Calculated properties

Crystal, System, Method, Remark, Result
gaseous ZnEt(OMe)⁻, "doublet, anion of: ethyl(methoxo)zinc", ωB97X-D3(BJ), the ion is at best metastable, distance from the zinc centre to a ligand carbon atom 2.036 Å; Zn–O distance 1.902 Å; C–Zn–O valence angle 120 °
an O vacancy with added 2 H near the interface of amorphous Al2O3 on bixbyite In2O3(001), 7.3 Å into the bixbyite In2O3 from interface 1, r2SCAN, one site in one model; the passivant doesn't stay bonded at the defect; an unsure charge correction; not checked against measurements, binding energy (positive if bound) relative to 2 separate atoms of interstitial H 7.3 Å into the bixbyite In2O3 (Fermi level at the VBM of bixbyite In2O3) -0.66 eV; binding energy (positive if bound) relative to 2 separate atoms of interstitial H 7.3 Å into the bixbyite In2O3 (Fermi level at mid-gap of bixbyite In2O3) -0.66 eV
clean Cu(111), "tetrakis(dimethylamido)hafnium adsorbed on a full inhibitor layer of ethanol (bound by EtOH → C2H5O* + ½ H2; 4.7 per nm²), in-plane cell area 1.48 nm²", optB88-vdW//r2SCAN+rVV10, not checked against measurements, ΔE_ads for the molecularly adsorbed state (negative = stable) -0.82 eV
reaction Ir(acac)(CO)2* → Ir(CH3C(O)CC(CH3)O)(CO)2* + H* on Ir(111) precovered with 1.2 acac per nm², "1.61 nm² cell, acac: acetylacetonate", harmonic transition-state theory on r2SCAN+rVV10//rev-vdW-DF2, "the same calculation in rev-vdW-DF2 missed its lab check on clean surfaces' barriers; may be too fast, as any rise to the separated fragments isn't counted", "log₁₀ of the forward rate constant kf (s⁻¹) at 200 °C 5.5; log₁₀ of the forward rate constant kf (s⁻¹) at 300 °C 6.7; log₁₀ of the forward rate constant kf (s⁻¹) at 400 °C 7.5; log10 of the probability of reaction per impinging gas molecule at 300 °C, provided the layer does not block it 0.0"